ScSeS in P-1
functional: r2SCAN
net spin moment: 0.00 μB/atom

monoclinic Sc6TeSe3 in P2_1/m
functional: r2SCAN
ΔEf: -1.29 eV atom⁻¹

olivine Mg2SiO4, native silicon interstitial (Si_i)
functional: r²SCAN, against HSE06's band edges
donor ionisation energy (EC − ED): 1.70 eV
min(ET − EV, EC − ET) for the deepest defect level: 3.09 eV

orthorhombic Sr4CoNbO8 (0 1 0) in Cmmm, no spin
functional: r2SCAN
surface formation energy: 0.75 J/m²

monoclinic Sc3ReO in C2/m
functional: r2SCAN
shear modulus G: 75 GPa
Young's modulus E: 188 GPa

c-Zr3N4, hydrogen interstitial (H_i)
functional: r2SCAN
remark: in a cell of 28 atoms, may include the filling of a band
binding energy (BE) of one additional H atom: -1.69 eV

cubic Mg4Ag3Al (1 1 0) in Im-3m
functional: RPBE
ΔE_H (RPBE): -0.02 eV

tetragonal LaInO in P4/nmm
functional: r²SCAN+rVV10
calculated density: 6.11 g/cc
cohesive energy of the solid: 5.49 eV atom⁻¹
DOS at the Fermi level: 0.452 per eV per atom

orthorhombic HfV3C in Pnma
functional: r2SCAN
V/N: 12.8 Å³ per atom

Ba4In2Te2Se5 in P4/mbm
functional: DD-r²SCANH with spin-orbit coupling
offset of the lowest direct gap above the band gap computed with DD-r²SCANH: 0.03 eV

Ca8Ti8Te7SO48 in P312
functional: r²SCANh
V/N: 12.5 Å³ per atom

orthorhombic Sc2TeS2 in Immm
functional: HSE06
net spin moment: 0.00 μB/atom

chalcopyrite AgGaSe2 (1 0 2) in I-42d
functional: r2SCAN
surface formation energy: 0.38 J/m²

rhombohedral Bi6O8S in R-3
functional: HSE06
net spin moment: 0.00 μB/atom

orthorhombic Sm3Pd2Ge3 (0 4 1) in Cmcm
functional: r2SCAN
remark: perhaps lowered by a distortion
surface formation energy: 1.10 J/m²

tetragonal Sc5SbTe4 in I4/m
functional: r2SCAN
shear modulus G: 34 GPa
Young's modulus E: 87 GPa